DFT results

Within r²SCAN-L, Hf₂CS (R3̄m, rhombohedral) is found to have a density of states within about 0.2 eV of the Fermi energy of 0.305 states/eV per atom and a mean Fermi speed of 4.271 10⁵ m/s.
Mo₂RhC (P6₃/mmc, hexagonal) was studied in r2SCAN meta-GGA, where its density of states within about 0.2 eV of the Fermi energy equals 0.707 states/eV per atom.
Within DFT-LDA, rock-salt HfN (Fm-3m) (+2% biaxial strain in the (111) plane, other dimensions held) is found to have a density of states within about 0.2 eV of the Fermi energy of 0.302 states/eV per atom, a mean Fermi speed of 10.81 10⁵ m/s, a strain energy per atom of 18.08 meV/atom and a mean in-plane normal stress in the tension-positive convention of 12.87 GPa.
AgCuSb (F4̄3m, cubic) was studied in BEEF-vdW, where its density of states within about 0.2 eV of the Fermi energy equals 0.365 states/eV per atom, its mean Fermi speed equals 9.323 10⁵ m/s, its Hill shear modulus equals 19.12 GPa, its Young's modulus (Voigt–Reuss–Hill average) equals 52.48 GPa, its elastic stiffness c11 equals 89.73 GPa and its elastic stiffness c12 equals 57.89 GPa.